Simulation summary

We ran r²SCAN on YbRh6As4 (space group P-6m2) and found that its Fermi-level DOS including spin-orbit effects is 1.11 per eV per atom.

When monoclinic Ta$_3$Rh$_7$ (space group C2/m, no. 12) is calculated with r²SCAN, the nearest-neighbour Ta–Rh distance is 2.64 Å.

We ran r2SCAN+rVV10 on rhombohedral Bi$_2$TeI (space group R$\bar{3}$m, no. 166) and found that its effective mass of electrons is 0.11 mₑ.

When hexagonal Zn$_7$Al (space group P$\bar{6}$m2, no. 187) is calculated with r²SCAN, the R(450 nm) is 85 %, the R(550 nm) is 82 %, the R(633 nm) is 80 % and the R(650 nm) is 79 %.

When tetragonal Mg$_2$PtIn$_8$ (space group P4/mmm, no. 123) is calculated with r²SCAN, the density of states at the Fermi energy is 0.37 per eV per atom.

We ran r2SCAN+U on monoclinic BiZnCoO$_5$ (space group P2$_1$/c, no. 14) and found that its hole eff. mass (b direction) is 5.7 mₑ, its c-axis hole mass m$_h$,c is 8.2 mₑ and its hole effective mass along a* is 45 mₑ.

When tetragonal Cu$_2$PdGa (space group P4/mmm, no. 123) is calculated with r²SCAN, the modulus of the palladium nuclear quadrupole coupling e²Qq/h is 105 MHz, the highest ν$_{NQR}$(Pd) is 31.4 MHz, the V$_{zz}$(Ga) is 2.10 ×10²¹ V/m², the η of the EFG at Ga is 0.00, the modulus of the gallium nuclear quadrupole coupling e²Qq/h is 8.68 MHz and the highest ν$_{NQR}$(Ga) is 4.34 MHz.

We ran r²SCAN on tetragonal Zr$_5$Mn$_4$Zn (space group P4/mmm, no. 123) and found that its average atomic basin volume of zirconium from Bader analysis is 17.8 Å³, its average atomic basin volume of manganese from Bader analysis is 19.8 Å³ and its average atomic basin volume of zinc from Bader analysis is 20.6 Å³.